Simulation summary

r²SCAN+rVV10 run on amorphous Si₃N₄ film surface with NH₂ and NH site densities of 4.3 and 4.3 nm⁻², respectively, reaction N-H* + MoF6 → N-MoF5* + HF at a full inhibitor layer of acetic acid (bound by AcOH + NH2* → C2H3O2* + NH3; 4.3 per nm²), 1.16 nm² supercell (remark: one patch of a glass that a learned potential made; the slab has a lower form) finished: r‡(H–F) for the reacting atoms = 1.10 Å, r‡(Mo–N) for the reacting atoms = 2.02 Å, r‡(N–H) for the reacting atoms = 1.33 Å, r‡(Mo–F) for the reacting atoms = 2.28 Å
r²SCAN+rVV10 run on amorphous Al₂O₃ with 7.2×10¹⁴ OH/cm², reaction O-H* + MoF6 → O-MoF5* + HF at a full inhibitor layer of (dimethylamino)trimethylsilane (bound by SiMe3(NMe2) + H* → SiC3H9* + C2H7N; 2.7 per nm²), less one molecule per cell,, 1.11 nm² supercell (remark: one patch of a glass that a learned potential made; the slab has a lower form) finished: r‡(H–F) for the reacting atoms = 1.14 Å, r‡(Mo–O) for the reacting atoms = 1.91 Å, r‡(O–H) for the reacting atoms = 1.22 Å, r‡(Mo–F) for the reacting atoms = 2.18 Å
r²SCAN+rVV10 run on amorphous SiO₂ with 4.1×10¹⁴ OH/cm², reaction O-H* + MoF6 → O-MoF5* + HF at a full inhibitor layer of (dimethylamino)trimethylsilane (bound by SiMe3(NMe2) + H* → SiC3H9* + C2H7N; 2.8 per nm²), 1.45 nm² supercell (remark: one patch of a glass that a learned potential made; the slab has a lower form) finished: r‡(H–F) for the reacting atoms = 1.05 Å, r‡(Mo–O) for the reacting atoms = 2.02 Å, r‡(O–H) for the reacting atoms = 1.31 Å, r‡(Mo–F) for the reacting atoms = 2.24 Å